Computed values

## structurally reorganized variant of NH2- and NH-bearing amorphous Si3N4, recoil ejection of Si(NH2) from the surface, kick along the outward normal to the group Si(NH2) as a whole, which has 3 Si-N bonds to the surface and whose Si lies 2.25 Å below the highest atom, 1.16 nm² cell at 0 K, one trajectory after a recoil of 15.18 eV
r2SCAN molecular dynamics results
remark: a learned potential made the glass
magnetisation integrated within the Si(NH2) group's atomic spheres at t = 6.63 fs: 0.00 Bohr magnetons
magnetisation integrated within the Si(NH2) group's atomic spheres at t = 14.79 fs: 0.00 Bohr magnetons
magnetisation integrated within the Si(NH2) group's atomic spheres at t = 24.56 fs: 0.23 Bohr magnetons
magnetisation integrated within the Si(NH2) group's atomic spheres at t = 43.01 fs: 0.45 Bohr magnetons
magnetisation integrated within the Si(NH2) group's atomic spheres at t = 70.24 fs: 0.38 Bohr magnetons
magnetisation integrated within the Si(NH2) group's atomic spheres at t = 97.23 fs: 0.36 Bohr magnetons